Calculated properties

We ran harmonic transition-state theory on r2SCAN+rVV10//rev-vdW-DF2 on the reaction C6H6* → cyclo[CCHCHCHCHCH]* + H* on Si-terminated C54-TiSi2(111) (remark: the same calculation in rev-vdW-DF2 missed its lab check on barriers) and found that its log10 of the forward rate constant in s⁻¹ (200 °C) is 2.1, its log10 of the forward rate constant in s⁻¹ (300 °C) is 3.8, its log10 of the forward rate constant in s⁻¹ (400 °C) is 5.0, its log10 of the backward rate constant in s⁻¹ (300 °C, per site at unit coverages) is 3.4 and its log10 of the reaction probability per collision from the gas (300 °C) is -7.4.
When the surface step C2H5* + O* → C2H4* + OH* on the (111) face of rhodium is calculated with harmonic transition-state theory on rev-vdW-DF2 (remark: this method missed its lab check on barriers), the log10 of the forward rate constant in s⁻¹ (200 °C, per site at unit coverages) is 2.8, the log10 of the forward rate constant in s⁻¹ (300 °C, per site at unit coverages) is 4.5, the log10 of the forward rate constant in s⁻¹ (400 °C, per site at unit coverages) is 5.7 and the log10 of the backward rate constant in s⁻¹ (300 °C, per site at unit coverages) is 3.7.
When the Ti(NH)Cl2* fragmentation step giving TiCl2* + NH* on a TiN(100) slab with an N/Ti mixed termination is calculated with harmonic transition-state theory on rev-vdW-DF2 (remark: this method missed its lab check on barriers; the barrier may be too low, as DFT didn't follow the whole path), the log10 of the forward rate constant in s⁻¹ (200 °C) is -15.2, the log10 of the forward rate constant in s⁻¹ (300 °C) is -10.4, the log10 of the forward rate constant in s⁻¹ (400 °C) is -7.0 and the log10 of the backward rate constant in s⁻¹ (300 °C, per site at unit coverages) is 6.4.
We ran harmonic transition-state theory on r2SCAN+rVV10//rev-vdW-DF2 on loss of one H atom from adsorbed SiH3I to the surface, forming SiH2I* and H*, on Si-terminated NbSi2(10-12) (remark: the same calculation in rev-vdW-DF2 missed its lab check on barriers; it probably has a faster way to split; the saddle is mainly another motion than the bond's breaking) and found that its log10 of the forward rate constant in s⁻¹ (200 °C) is 10.8, its log10 of the forward rate constant in s⁻¹ (300 °C) is 11.0, its log10 of the forward rate constant in s⁻¹ (400 °C) is 11.2 and its log10 of the reaction probability per collision from the gas (300 °C) is -0.5.
We ran harmonic transition-state theory on optB88-vdW//rev-vdW-DF2 on the reaction Al(C2H5)2Cl* → Al(C2H5)Cl* + C2H5* on Al-terminated RuAl(100) (remark: the same calculation in rev-vdW-DF2 missed its lab check on barriers; the saddle has no imaginary mode on a rigid slab) and found that its log10 of the forward rate constant in s⁻¹ (200 °C) is 5.9, its log10 of the forward rate constant in s⁻¹ (300 °C) is 7.2, its log10 of the forward rate constant in s⁻¹ (400 °C) is 8.0, its log10 of the backward rate constant in s⁻¹ (300 °C, per site at unit coverages) is 8.9 and its log10 of the reaction probability per collision from the gas (300 °C) is 0.0.
When the surface step CHC* + O* → C2* + OH* on the (110) face of tungsten is calculated with harmonic transition-state theory on r2SCAN+rVV10//rev-vdW-DF2 (remark: the same calculation in rev-vdW-DF2 missed its lab check on barriers), the log10 of the forward rate constant in s⁻¹ (200 °C, per site at unit coverages) is -6.2, the log10 of the forward rate constant in s⁻¹ (300 °C, per site at unit coverages) is -2.8, the log10 of the forward rate constant in s⁻¹ (400 °C, per site at unit coverages) is -0.4 and the log10 of the backward rate constant in s⁻¹ (300 °C, per site at unit coverages) is 7.1.
We ran harmonic transition-state theory on rev-vdW-DF2 on the reaction Ru(CH2C(CH)CH2)* → Ru* + CH2C(CH)CH2* on Ru(10-11) (remark: this method missed its lab check on barriers; the saddle is mainly another motion than the bond's breaking) and found that its log10 of the forward rate constant in s⁻¹ (200 °C) is 4.4, its log10 of the forward rate constant in s⁻¹ (300 °C) is 6.0, its log10 of the forward rate constant in s⁻¹ (400 °C) is 7.1 and its log10 of the backward rate constant in s⁻¹ (300 °C, per site at unit coverages) is 6.1.
When the reaction cyclo[CCCH2CH2CCCH2CH2]* + O* → cyclo[CCCH2CH2CCCH2CH]* + OH* on Ir(211) is calculated with harmonic transition-state theory on optB88-vdW//rev-vdW-DF2 (remark: the same calculation in rev-vdW-DF2 missed its lab check on barriers), the log10 of the forward rate constant in s⁻¹ (200 °C, per site at unit coverages) is -3.0, the log10 of the forward rate constant in s⁻¹ (300 °C, per site at unit coverages) is -0.2, the log10 of the forward rate constant in s⁻¹ (400 °C, per site at unit coverages) is 1.8 and the log10 of the backward rate constant in s⁻¹ (300 °C, per site at unit coverages) is -1.5.
When CNH(ads) → NH(ads) + C(ads) on Mo(110) is calculated with harmonic transition-state theory on rev-vdW-DF2 (remark: this method missed its lab check on barriers), the log10 of the forward rate constant in s⁻¹ (200 °C) is 3.3, the log10 of the forward rate constant in s⁻¹ (300 °C) is 5.0, the log10 of the forward rate constant in s⁻¹ (400 °C) is 6.2 and the log10 of the backward rate constant in s⁻¹ (300 °C, per site at unit coverages) is -4.7.
When dissociation of cyclic CH(SiCl2)CHCHCHCH* into (Cp)* + SiCl2* on Si-terminated NiSi2(111) is calculated with harmonic transition-state theory on rev-vdW-DF2 (remark: this method missed its lab check on barriers; a much lower path may exist), the log10 of the forward rate constant in s⁻¹ (200 °C) is -1.4, the log10 of the forward rate constant in s⁻¹ (300 °C) is 1.4, the log10 of the forward rate constant in s⁻¹ (400 °C) is 3.3 and the log10 of the backward rate constant in s⁻¹ (300 °C, per site at unit coverages) is 5.1.
When splitting of chemisorbed SiBrI into adsorbed SiBr and an iodine adatom on Si-terminated MoSi2(112) with the tetragonal structure is calculated with harmonic transition-state theory on optB88-vdW//rev-vdW-DF2 (remark: the same calculation in rev-vdW-DF2 missed its lab check on barriers), the log10 of the forward rate constant in s⁻¹ (200 °C) is 11.5, the log10 of the forward rate constant in s⁻¹ (300 °C) is 11.6 and the log10 of the forward rate constant in s⁻¹ (400 °C) is 11.7.
When the reaction CH2NH2* → CH2* + NH2* on Al-terminated Al3Ti(110) is calculated with harmonic transition-state theory on rev-vdW-DF2 (remark: this method missed its lab check on barriers), the log10 of the forward rate constant in s⁻¹ (200 °C) is 1.7, the log10 of the forward rate constant in s⁻¹ (300 °C) is 3.8, the log10 of the forward rate constant in s⁻¹ (400 °C) is 5.3 and the log10 of the backward rate constant in s⁻¹ (300 °C, per site at unit coverages) is -4.2.
When AlHBr* ⟶ AlBr* + H* at the Al-terminated (110) facet of γ-phase TiAl is calculated with harmonic transition-state theory on rev-vdW-DF2 (remark: this method missed its lab check on barriers; no saddle was found on the path), the log10 of the forward rate constant in s⁻¹ (200 °C) is 12.9, the log10 of the forward rate constant in s⁻¹ (300 °C) is 13.1, the log10 of the forward rate constant in s⁻¹ (400 °C) is 13.1 and the log10 of the backward rate constant in s⁻¹ (300 °C, per site at unit coverages) is 8.4.
When the reaction Mo((CH3)3CNH)N* + H* → MoN* + (CH3)3CNH2* on Mo/N-terminated β-Mo2N(001) is calculated with harmonic transition-state theory on r2SCAN+rVV10//rev-vdW-DF2 (remark: the same calculation in rev-vdW-DF2 missed its lab check on barriers; the saddle is only one stage's, and another may be higher; DFT didn't follow the whole path), the log10 of the forward rate constant in s⁻¹ (200 °C, per site at unit coverages) is -9.7, the log10 of the forward rate constant in s⁻¹ (300 °C, per site at unit coverages) is -5.7, the log10 of the forward rate constant in s⁻¹ (400 °C, per site at unit coverages) is -2.9 and the log10 of the backward rate constant in s⁻¹ (300 °C, per site at unit coverages) is 4.2.
When the elementary step acac* + NH3* -> Hacac* + NH2* on the Co(0001) surface (Hacac: acetylacetone (enol), acac: acetylacetonate) is calculated with harmonic transition-state theory on rev-vdW-DF2 (remark: this method missed its lab check on barriers), the log10 of the forward rate constant in s⁻¹ (200 °C, per site at unit coverages) is 3.1, the log10 of the forward rate constant in s⁻¹ (300 °C, per site at unit coverages) is 4.7, the log10 of the forward rate constant in s⁻¹ (400 °C, per site at unit coverages) is 5.9 and the log10 of the backward rate constant in s⁻¹ (300 °C, per site at unit coverages) is 10.3.
We ran harmonic transition-state theory on r2SCAN+rVV10//rev-vdW-DF2 on the surface reaction SiH4* + F* → SiH3* + HF* on the Ru/Si-terminated (110) surface of CsCl-type RuSi (remark: the same calculation in rev-vdW-DF2 missed its lab check on barriers) and found that its log10 of the forward rate constant in s⁻¹ (200 °C, per site at unit coverages) is -0.6, its log10 of the forward rate constant in s⁻¹ (300 °C, per site at unit coverages) is 1.8, its log10 of the forward rate constant in s⁻¹ (400 °C, per site at unit coverages) is 3.5 and its log10 of the backward rate constant in s⁻¹ (300 °C, per site at unit coverages) is 8.5.